Σ3 (111)[11̄0] symmetric tilt grain boundary of CsCl-structured NiAl with substitutional Si on Al sites, areal solute density 1.76 atoms/nm² by PBEsol (remark: not checked against measurements) => segregation energy from the same sort of site in bulk NiAl (negative if bound) at the most stable site -0.15 eV